When orthorhombic Sn₂SiGeO₈ (Cmmm) is calculated with SevenNet-0 (machine-learned potential), the lowest optical phonon at the zone centre (negative if imaginary) is 117.7 cm⁻¹.